Simulation summary

PET-OMat-S (machine-learned potential) gives C2CoLu [No. 38] a volume of 11.4 Å³/atom.
PET-OMat-S (machine-learned potential) predicts that L10 FeNi (biaxial ε∥ = -1.5%, (001) plane) has a lowest zone-center optical phonon frequency (negative if imaginary) of 203.6 cm-1.
DFT-r2SCAN gives GeO4Sn [No. 150] (at 0.5 GPa) a calculated VBM–CBM gap of 2.89 eV.
SevenNet-l3i5+D3(BJ) (machine-learned potential) gives Al4SSe2Te [No. 156] an elastic stiffness coefficient c44 of 5.27 GPa.